First-principles data

## amorphous indium gallium zinc oxide with an atomic ratio of In:Ga:Zn = 1:1:2, Ga atom (bonded to 4 O; 3.17 Å from the defect) at an O vacancy holding one H (charge -1; as H on metal; the missing O was bonded to 2 Ga and 1 Zn; nearest metals In at 1.8 Å, Zn at 2.1 Å, Ga at 2.7 Å, In at 3.0 Å and Ga at 3.1 Å)
LAK on r²SCAN geometries results
remark: such values missed their lab check; a learned potential made the glass; it may ionize in a larger cell; metals trap two of the electrons, and in HSE06 such forms are almost never as stable as charge +1
NQCC C_Q for Ga-71: -12.3 MHz

## amorphous InGaZnO4 (a-InGaZnO4), Ga atom (with a share of the trapped electrons; neighbours O at 1.92, 1.94 and 1.94 Å; nearest metal Zn at 2.48 Å; 3.1 Å from the defect) at interstitial H (charge -1; as a hydroxyl; nearest metals Ga at 2.4 Å, Ga at 2.5 Å, Zn at 2.8 Å, Ga at 2.9 Å and Ga at 3.1 Å)
DFT-r2SCAN results
remark: such values missed their lab check; a learned potential made the glass; metals trap two of the electrons, and in HSE06 such forms are almost never as stable as charge +1
NQCC C_Q for Ga-71: -26.5 MHz
electric-field-gradient (EFG) asymmetry η: 0.08

## amorphous indium gallium zinc oxide with an atomic ratio of In:Ga:Zn = 1:4:1, Ga atom (bonded to 4 O; 3.26 Å from the defect) at an O vacancy holding one H (charge +1; as H on metal; the missing O was bonded to 3 Ga; nearest metals Ga at 1.8 Å, Ga at 2.0 Å, Ga at 2.1 Å, Ga at 2.8 Å and Ga at 3.4 Å)
HSE06 on r²SCAN geometries results
remark: such values missed their lab check; a learned potential made the glass
NQCC C_Q for Ga-71: -14.1 MHz

## amorphous Ga2O3 (a-Ga2O3), Ga atom (bonded to 4 O; 3.07 Å from the defect) at an O vacancy holding two H (charge +2; as one H on metal and a hydroxyl; the missing O was bonded to 3 Ga; nearest metals Ga at 1.8 Å, Ga at 1.9 Å, Ga at 2.4 Å, Ga at 3.1 Å and Ga at 3.5 Å)
LAK on r²SCAN geometries results
remark: such values missed their lab check; a learned potential made the glass
NQCC C_Q for Ga-71: 27.2 MHz

## amorphous In-Ga mixed oxide with a molar In-to-Ga ratio of 1:1, Ga atom (bonded to 5 O; 3.79 Å from the defect) at an O vacancy (charge 0; the missing O was bonded to 1 In and 2 Ga; nearest metals Ga at 1.6 Å, In at 1.6 Å, Ga at 2.7 Å, Ga at 3.0 Å and In at 3.2 Å)
DFT-r2SCAN results
remark: such values missed their lab check; a learned potential made the glass
NQCC C_Q for Ga-71: -14.0 MHz
electric-field-gradient (EFG) asymmetry η: 0.67

## amorphous In-Ga-Zn oxide (In:Ga:Zn = 4:1:1), Ga atom (bonded to 5 O; 3.59 Å from the defect) at interstitial H (charge +1; as a hydroxyl; nearest metals In at 2.3 Å, In at 2.6 Å, Zn at 2.6 Å, In at 2.6 Å and In at 2.8 Å)
LAK on r²SCAN geometries results
remark: such values missed their lab check; a learned potential made the glass
NQCC C_Q for Ga-71: 6.2 MHz

## amorphous In-Ga-Zn oxide (In:Ga:Zn = 4:2:3), Ga atom (bonded to 4 O; 2.62 Å from the defect) at an O vacancy (charge 0; the missing O was bonded to 2 In, 1 Ga and 1 Zn; nearest metals In at 1.7 Å, Zn at 1.9 Å, In at 2.5 Å, Ga at 2.6 Å and Zn at 3.5 Å)
DFT-r2SCAN results
remark: such values missed their lab check; a learned potential made the glass; it may ionize in a larger cell; the sign means little, as η is near 1
NQCC C_Q for Ga-71: 26.7 MHz
electric-field-gradient (EFG) asymmetry η: 0.95

## amorphous In-Ga mixed oxide with a molar In-to-Ga ratio of 1:5, Ga atom (bonded to 6 O; 2.38 Å from the defect) at interstitial H (charge -1; as a hydroxyl; nearest metals Ga at 2.3 Å, Ga at 2.4 Å, In at 2.6 Å, Ga at 2.8 Å and Ga at 3.0 Å)
LAK on r²SCAN geometries results
remark: such values missed their lab check; a learned potential made the glass; metals trap two of the electrons, and in HSE06 such forms are almost never as stable as charge +1
NQCC C_Q for Ga-71: 10.6 MHz

## amorphous Ga-Zn oxide (Ga:Zn = 1:5), Ga atom (bonded to 4 O; 3.33 Å from the defect) at interstitial H (charge -1; as a hydroxyl; nearest metals Zn at 2.5 Å, Zn at 2.6 Å, Zn at 2.7 Å, Zn at 3.0 Å and Zn at 3.0 Å)
DFT-r2SCAN results
remark: such values missed their lab check; a learned potential made the glass; it may ionize in a larger cell; metals trap two of the electrons, and in HSE06 such forms are almost never as stable as charge +1
NQCC C_Q for Ga-71: 13.5 MHz
electric-field-gradient (EFG) asymmetry η: 0.89

## amorphous indium gallium zinc oxide with an atomic ratio of In:Ga:Zn = 2:1:1, Ga atom (bonded to 4 O at 1.80 to 1.96 Å), no defects, quench #2
DFT-r2SCAN results
remark: such values missed their lab check; a learned potential made the glass
NQCC C_Q for Ga-71: 21.2 MHz
electric-field-gradient (EFG) asymmetry η: 0.85

## amorphous indium gallium zinc oxide with an atomic ratio of In:Ga:Zn = 1:2:1, Ga atom (bonded to 4 O; 3.37 Å from the defect) at an O vacancy (charge 0; the missing O was bonded to 3 Ga; nearest metals Ga at 1.5 Å, Ga at 1.7 Å, Ga at 2.6 Å, Ga at 3.4 Å and Zn at 3.4 Å)
LAK on r²SCAN geometries results
remark: such values missed their lab check; a learned potential made the glass
NQCC C_Q for Ga-71: -18.6 MHz

## amorphous Ga-Zn mixed oxide with a molar Ga-to-Zn ratio of 5:1, Ga atom (bonded to 5 O; 3.13 Å from the defect) at an O vacancy (charge +2; the missing O was bonded to 3 Ga and 1 Zn; nearest metals Ga at 2.1 Å, Ga at 2.3 Å, Ga at 2.8 Å, Zn at 2.9 Å and Ga at 3.1 Å)
DFT-r2SCAN results
remark: such values missed their lab check; a learned potential made the glass; includes a lasting rearrangement of the glass
NQCC C_Q for Ga-71: 19.7 MHz
electric-field-gradient (EFG) asymmetry η: 0.51

## amorphous indium gallium zinc oxide with an atomic ratio of In:Ga:Zn = 1:1:4, Ga atom (bonded to 4 O; 3.77 Å from the defect) at interstitial H (charge +1; as a hydroxyl; nearest metals Zn at 2.5 Å, Zn at 2.5 Å, In at 2.6 Å, Zn at 2.7 Å and In at 2.7 Å)
LAK on r²SCAN geometries results
remark: such values missed their lab check; a learned potential made the glass; includes a lasting rearrangement of the glass
NQCC C_Q for Ga-71: 15.9 MHz

## amorphous In-Ga-Zn oxide (In:Ga:Zn = 1:3:2), Ga atom (bonded to 4 O at 1.83 to 1.93 Å), defect-free, quenched sample 2
DFT-r2SCAN results
remark: such values missed their lab check; a learned potential made the glass
NQCC C_Q for Ga-71: 17.2 MHz
electric-field-gradient (EFG) asymmetry η: 0.34

## amorphous Ga-Zn mixed oxide with a molar Ga-to-Zn ratio of 2:1, Ga atom (with a share of the trapped electrons; neighbours O at 1.91, 1.92 and 1.94 Å; nearest metal Ga at 2.40 Å; 2.02 Å from the defect) at an O vacancy holding one H (charge -1; as H on metal; the missing O was bonded to 2 Ga and 1 Zn; nearest metals Ga at 1.3 Å, Ga at 2.0 Å, Zn at 2.1 Å, Ga at 3.1 Å and Ga at 3.3 Å)
DFT-r2SCAN results
remark: such values missed their lab check; a learned potential made the glass; metals trap two of the electrons, and in HSE06 such forms are almost never as stable as charge +1
NQCC C_Q for Ga-71: -18.2 MHz
electric-field-gradient (EFG) asymmetry η: 0.56

## amorphous indium gallium zinc oxide with an atomic ratio of In:Ga:Zn = 2:1:3, Ga atom (bonded to 4 O; to 5 O without the defect; 2.38 Å from the defect) at an O vacancy (charge 0; the missing O was bonded to 2 In, 1 Ga and 1 Zn; nearest metals In at 1.9 Å, In at 2.2 Å, Ga at 2.4 Å, Zn at 3.0 Å and Zn at 3.4 Å)
HSE06 on r²SCAN geometries results
remark: such values missed their lab check; a learned potential made the glass; includes a lasting rearrangement of the glass
NQCC C_Q for Ga-71: 24.7 MHz

## amorphous In-Ga mixed oxide with a molar In-to-Ga ratio of 1:2, Ga atom (bonded to 5 O; 3.71 Å from the defect) at an O vacancy (charge 0; the missing O was bonded to 2 In and 1 Ga; nearest metals Ga at 1.6 Å, In at 1.9 Å, In at 2.4 Å, Ga at 3.0 Å and Ga at 3.4 Å)
DFT-r2SCAN results
remark: such values missed their lab check; a learned potential made the glass
NQCC C_Q for Ga-71: 26.5 MHz
electric-field-gradient (EFG) asymmetry η: 0.09

## amorphous indium gallium zinc oxide with an atomic ratio of In:Ga:Zn = 1:3:6, Ga atom (bonded to 4 O at 1.83 to 1.92 Å) (the higher in coupling of 2 such), no defects, quench #1
r²SCAN with semicore states results
remark: such values missed their lab check; a learned potential made the glass
NQCC C_Q for Ga-71: 23.0 MHz

## amorphous indium gallium zinc oxide with an atomic ratio of In:Ga:Zn = 2:3:1, Ga atom (bonded to 4 O at 1.80 to 1.88 Å), no defects, quench #2
r²SCAN with semicore states results
remark: such values missed their lab check; a learned potential made the glass
NQCC C_Q for Ga-71: -17.2 MHz

## amorphous indium gallium zinc oxide with an atomic ratio of In:Ga:Zn = 5:1:3, Ga atom (bonded to 5 O at 1.84 to 2.06 Å), no defects, quench #4
DFT-r2SCAN results
remark: such values missed their lab check; a learned potential made the glass
NQCC C_Q for Ga-71: -14.5 MHz
electric-field-gradient (EFG) asymmetry η: 0.31

## amorphous In-Ga mixed oxide with a molar In-to-Ga ratio of 3:1, Ga atom (bonded to 5 O; 3.24 Å from the defect) at interstitial H (charge -1; as H on metal; nearest metals In at 1.7 Å, Ga at 2.3 Å, In at 3.0 Å, Ga at 3.2 Å and Ga at 3.2 Å)
HSE06 on r²SCAN geometries results
remark: such values missed their lab check; a learned potential made the glass; the structure isn't a minimum in HSE06; usually not the lowest form at this charge; includes a lasting rearrangement of the glass; the sign means little, as η is near 1
NQCC C_Q for Ga-71: 14.9 MHz